DFT results

Calculations on Co₂RuSi₂ (space group I4/mmm, #139) with mBEEF yield a formation energy of -0.07 eV/atom.
With r²SCAN+rVV10, we obtain for NaCuHgSnSe4 (space group I-4) (+1.2% biaxial strain in the (110) plane) a volume per atom of 27.3 A^3/atom.